compound & symmetry & functional & result \\
\hline
monoclinic Ca2Pt2Ag & C2/c & r²SCAN & mean Bader charge (Ca) 1.39 e; mean Bader charge (Pt) -1.20 e; mean Bader charge (Ag) -0.40 e \\
orthorhombic Er3Ru2Ge3 & Cmcm & r²SCAN & mean Bader charge (Er) 1.55 e; mean Bader charge (Ru) -1.03 e; mean Bader charge (Ge) -0.87 e \\
monoclinic Rb6HCl2F3 & C2/m & r2SCAN+rVV10 & mean Bader charge (Rb) 0.85 e; mean Bader charge (H) -0.77 e; mean Bader charge (Cl) -0.84 e; mean Bader charge (F) -0.89 e \\
monoclinic Y6PtGe2Se3 & C2/m & r2SCAN+rVV10 & mean Bader charge (Y) 1.77 e; mean Bader charge (Pt) -2.05 e; mean Bader charge (Ge) -2.05 e; mean Bader charge (Se) -1.49 e \\
Sr8RhPt2 & C2/m & r²SCAN & mean Bader charge (Sr) 0.99 e; mean Bader charge (Rh) -2.90 e; mean Bader charge (Pt) -2.51 e \\
tetragonal GdYZr2Sb2 & I4mm & r2SCAN+rVV10 & mean Bader charge (Gd) 1.29 e; mean Bader charge (Y) 1.50 e; mean Bader charge (Zr) 0.58 e; mean Bader charge (Sb) -1.97 e \\
rhombohedral BaBiO3 & - & r²SCAN & mean Bader charge (Ba) 1.60 e; mean Bader charge (Bi) 2.26 e; mean Bader charge (O) -1.28 e \\
orthorhombic NaCd2GaF8 & Cmmm & r²SCAN & mean Bader charge (Na) 0.91 e; mean Bader charge (Cd) 1.53 e; mean Bader charge (Ga) 2.21 e; mean Bader charge (F) -0.77 e \\
tetragonal BaCu2Al9 & I41/amd & r²SCAN & mean Bader charge (Ba) 1.07 e; mean Bader charge (Cu) -1.55 e; mean Bader charge (Al) 0.22 e \\
hexagonal Ga(IO3)3 & P63 & r²SCAN & mean Bader charge (Ga) 2.08 e; mean Bader charge (I) 2.72 e; mean Bader charge (O) -1.14 e \\
monoclinic CsC2O2 & C2/m & r²SCAN & mean Bader charge (Cs) 0.91 e; mean Bader charge (C) 0.84 e; mean Bader charge (O) -1.30 e \\
Ba3Tm2O5Cl2 & I4/mmm & r²SCAN & mean Bader charge (Ba) 1.56 e; mean Bader charge (Tm) 2.11 e; mean Bader charge (O) -1.45 e; mean Bader charge (Cl) -0.82 e \\
rhombohedral BaAuAl2 & R3m & r²SCAN & mean Bader charge (Ba) 1.19 e; mean Bader charge (Au) -2.99 e; mean Bader charge (Al) 0.90 e \\
monoclinic K7Fe5S10 & C2/c & r2SCAN+rVV10 & mean Bader charge (K) 0.82 e; mean Bader charge (Fe) 1.09 e; mean Bader charge (S) -1.12 e \\
monoclinic Zn2FeIrO6 & P21/c & r2SCAN+U & mean Bader charge (Zn) 1.37 e; mean Bader charge (Fe) 1.94 e; mean Bader charge (Ir) 2.04 e; mean Bader charge (O) -1.12 e \\
rhombohedral Na3Ce3TiS8 & R-3m & r²SCAN & mean Bader charge (Na) 0.87 e; mean Bader charge (Ce) 1.88 e; mean Bader charge (Ti) 1.91 e; mean Bader charge (S) -1.27 e \\
Pt2AuAl & P4/mmm & r²SCAN & mean Bader charge (Pt) -1.12 e; mean Bader charge (Au) -0.02 e; mean Bader charge (Al) 2.27 e \\
KAuAt4O12 & C2 & r²SCAN & mean Bader charge (K) 0.88 e; mean Bader charge (Au) 1.26 e; mean Bader charge (At) 2.75 e; mean Bader charge (O) -1.10 e \\
triclinic C4H14B5NO11 & P-1 & r2SCAN+rVV10 & mean Bader charge (C) 0.39 e; mean Bader charge (H) 0.29 e; mean Bader charge (B) 2.43 e; mean Bader charge (O) -1.52 e; mean Bader charge (N) -1.12 e \\
tetragonal HfPSe & P4/nmm & r2SCAN+rVV10 & mean Bader charge (Hf) 1.87 e; mean Bader charge (P) -0.79 e; mean Bader charge (Se) -1.08 e \\
PtCuGa4 & P4/mmm & r²SCAN & mean Bader charge (Pt) -1.35 e; mean Bader charge (Cu) -0.53 e; mean Bader charge (Ga) 0.47 e \\
Y2PtGa3 & Fmmm & r²SCAN & mean Bader charge (Y) 1.72 e; mean Bader charge (Pt) -1.75 e; mean Bader charge (Ga) -0.56 e \\
orthorhombic YCo2GeN & Cmcm & r²SCAN & mean Bader charge (Y) 1.85 e; mean Bader charge (Co) 0.06 e; mean Bader charge (Ge) -0.39 e; mean Bader charge (N) -1.58 e \\
orthorhombic YCu6Ga6 & Immm & r²SCAN & mean Bader charge (Y) 1.62 e; mean Bader charge (Cu) -0.25 e; mean Bader charge (Ga) -0.02 e \\
monoclinic Na3Mn2Cl8 & C2/m & r2SCAN+U+rVV10 & mean Bader charge (Na) 0.87 e; mean Bader charge (Mn) 1.54 e; mean Bader charge (Cl) -0.71 e \\
Mn2Sc2O7 & Fd-3m & r2SCAN+U & mean Bader charge (Mn) 2.04 e; mean Bader charge (Sc) 2.15 e; mean Bader charge (O) -1.20 e \\
monoclinic IrS2 & C2/m & r²SCAN & mean Bader charge (Ir) 0.60 e; mean Bader charge (S) -0.30 e \\
monoclinic ordered Rb1.5Na0.5AuSb & Pm & r2SCAN+rVV10 & mean Bader charge (Rb) 0.73 e; mean Bader charge (Na) 0.82 e; mean Bader charge (Au) -0.70 e; mean Bader charge (Sb) -0.81 e \\
monoclinic Zr2Ti3Sn4 & P21/c & r²SCAN & mean Bader charge (Zr) 1.26 e; mean Bader charge (Ti) 1.09 e; mean Bader charge (Sn) -1.45 e \\
monoclinic Sc3Hf2 & C2/c & r²SCAN & mean Bader charge (Sc) 1.08 e; mean Bader charge (Hf) -1.62 e \\
monoclinic TiNbIn & C2/m & r²SCAN & mean Bader charge (Ti) 0.86 e; mean Bader charge (Nb) -0.18 e; mean Bader charge (In) -0.68 e \\
triclinic CsRbFeBr4 & P-1 & r2SCAN+U+rVV10 & mean Bader charge (Cs) 0.86 e; mean Bader charge (Rb) 0.85 e; mean Bader charge (Fe) 1.16 e; mean Bader charge (Br) -0.72 e \\